Calculated properties

## isolated Pt adatom on Pt(111) biaxially compressed by 3%
r2SCAN+rVV10 results
remark: the program warned about an electronic state
shortest distance to an Pt atom at the transition state of the lowest-barrier hop: 2.50 angstrom
h$_{TS}$ of the easiest hop (zero at the clean surface's outermost atom): 1.95 angstrom
net atomic charge from Bader analysis at the saddle of the easiest hop: -0.01 e
abs(m$_s$) of the adatom from Hirshfeld partitioning, saddle point of the lowest-barrier hop: 0.00 μB